Calculated properties

RbLiTeCl6 in #149 / HSE12s / calculated VBM–CBM gap 3.90 eV
La2Pd3ZnGe4 in C222, In substituting for Ge (site 2 of 3), 1 in 12 / optB88-vdW (remark: doubtful: it includes the strain energy of another functional's geometry) / substitutional energy 0.25 eV
AgSn2TeSe3 in R-3m, neutral Ar interstitial, 28-atom cell / OFR2 (remark: doubtful: a reported test of magnetic order or of stability may not show what is said of it) / electronic DOS in a window of about ±0.4 eV centered on the Fermi energy 0.297 states/eV per atom
Ag3In5Sn in #8, neutral silver antisite on the indium site (site 3 of 5), periodic cell with 27 atoms / PBEsol / electronic DOS in a window of about ±0.4 eV centered on the Fermi energy 0.391 states/eV per atom
Ag5Al in #59 / HSE06 (remark: doubtful) / electronic DOS in a window of about ±0.4 eV centered on the Fermi energy 0.266 states/eV per atom
Sb2SnTe4Se in #1 / r2SCAN+D3(BJ) / formation energy referenced to the P1 phases of Sb2SnSe5 and Sb2SnTe5 -11.02 meV per atom
beta-MgMoO4, sodium on the magnesium site (site 1 of 2), site fraction 1/8 / optB86b-vdW / net μ_spin per cell 0.999 μB / largest local spin magnetic moment μ_spin 0.311 μB
In2Ga2Se3Te in #6, neutral gallium vacancy (site 4 of 4), 32-atom supercell, elemental reference states / PET-OMat-S+D3(BJ) (machine-learned potential) / defect formation energy 1.55 eV
NbCr in #221, (1 1 0) face, 10.8 Å thick film / LDA (remark: doubtful: it includes the strain energy of another functional's geometry) / surface energy 3.05 J/m2
MgSc3Ru2 in #123, silver on the magnesium site, x_Ag = 25% / r2SCAN / electronic DOS in a window of about ±0.4 eV centered on the Fermi energy 0.522 states/eV per atom
Rb2NiBr5 in I4mm, (100) surface, 11.1 Å film / PBEsol / calculated VBM–CBM gap 0.35 eV
Ti3C2O in #12, neutral carbon vacancy (site 3 of 3), 36-atom supercell, elemental reference states / r2SCAN / defect formation energy 2.19 eV